Simulation summary

At the r2SCAN+SOC level, C14H20N2NaO2P (Cc) shows an E_g (r2SCAN+SOC) of 3.25 eV.
According to r2SCAN+SOC, BLi3O8P2 (P-1) has an E_g (r2SCAN+SOC) of 7.09 eV.
At the r2SCAN+SOC level, SrAgTeI (R-3m) shows an E_g (r2SCAN+SOC) of 2.04 eV.
At the r2SCAN+SOC level, K3Mg2O6Pa (C2/m) shows an E_g (r2SCAN+SOC) of 3.49 eV.
At the r2SCAN+SOC level, Br4Cl3Ta3Te (P3m1) shows an E_g (r2SCAN+SOC) of 0.96 eV.
According to r2SCAN+SOC, AgAsS4Sn (Imma) has an E_g (r2SCAN+SOC) of 0.58 eV.
At the r2SCAN+SOC level, pyrite-type ZnSe2 (Pa-3) shows an E_g (r2SCAN+SOC) of 1.13 eV.
According to r2SCAN+SOC, ClCs8Ga11 (R-3c) has an E_g (r2SCAN+SOC) of 1.10 eV.
At the r2SCAN+SOC level, Rb2NbO3F (I4mm) shows an E_g (r2SCAN+SOC) of 2.06 eV.
At the r2SCAN+SOC level, Mo3NaO10Rb (Pnma) shows an E_g (r2SCAN+SOC) of 3.18 eV.
According to r2SCAN+SOC, Br4CaCsRb (I4mm) has an E_g (r2SCAN+SOC) of 4.93 eV.
According to r2SCAN+SOC, C18H13NO4 (P-1) has an E_g (r2SCAN+SOC) of 2.85 eV.
At the r2SCAN+SOC level, ordered ZnSe0.5S0.5 (R3m) shows an E_g (r2SCAN+SOC) of 1.93 eV.
At the r2SCAN+SOC level, K2LaP2S7 (P21/c) shows an E_g (r2SCAN+SOC) of 2.66 eV.
According to r2SCAN+SOC, BaO6SnTe (P-31c) has an E_g (r2SCAN+SOC) of 3.55 eV.
At the r2SCAN+SOC level, C5H4ClNO3S (P21/c) shows an E_g (r2SCAN+SOC) of 3.15 eV.
At the r2SCAN+SOC level, BiCr2NaO8 (I-4m2) shows an E_g (r2SCAN+SOC) of 2.45 eV.
According to r2SCAN+SOC, C12H12N4O2S (P-1) has an E_g (r2SCAN+SOC) of 2.28 eV.
According to r2SCAN+SOC, BaLu2O4 (Pnma) has an E_g (r2SCAN+SOC) of 3.40 eV.
At the r2SCAN+SOC level, AgGeLiS4Sr (I-4) shows an E_g (r2SCAN+SOC) of 1.72 eV.
At the r2SCAN+SOC level, Na3Pb2NbS6 (C2/m) shows an E_g (r2SCAN+SOC) of 0.73 eV.
At the r2SCAN+SOC level, Ba2SSe3Si (P21/m) shows an E_g (r2SCAN+SOC) of 2.88 eV.
According to r2SCAN+SOC, AgBr6Cs2Rh (Fm-3m) has an E_g (r2SCAN+SOC) of 0.51 eV.
At the r2SCAN+SOC level, As2FSr3 (C2/c) shows an E_g (r2SCAN+SOC) of 1.15 eV.
At the r2SCAN+SOC level, Al3Li3O8Si (R-3m) shows an E_g (r2SCAN+SOC) of 7.22 eV.
At the r2SCAN+SOC level, RbLaNb2O7 (P4/mmm) shows an E_g (r2SCAN+SOC) of 2.08 eV.
According to r2SCAN+SOC, Cl8H2KTa (P-1) has an E_g (r2SCAN+SOC) of 3.12 eV.
According to r2SCAN+SOC, O8Rb3TlV2 (P-3m1) has an E_g (r2SCAN+SOC) of 2.99 eV.
At the r2SCAN+SOC level, C10H20N2NiS4 (P21/c) shows an E_g (r2SCAN+SOC) of 1.80 eV.
According to r2SCAN+SOC, RbLuSe2 (P63/mmc) has an E_g (r2SCAN+SOC) of 2.19 eV.
According to r2SCAN+SOC, AlKO5W (C2/c) has an E_g (r2SCAN+SOC) of 2.95 eV.
At the r2SCAN+SOC level, HLaOS (P21/m) shows an E_g (r2SCAN+SOC) of 3.09 eV.